First-principles data

Crystal, Space group, Case, Theory, Result
BaSrMg4Bi4, P-3m1, -, PBE, unit-cell parameter a 4.886 Å; unit-cell edge length c 16.36 Å; crystal density 5.684 g/cm³; mean distance to the closest neighbouring atom 3.089 Å
gallium aluminum phosphide GaAl2P3, Cmc2_1, "Cmc21 ordering, 44% unlike pairs", PBE, formation energy -0.6 eV atom⁻¹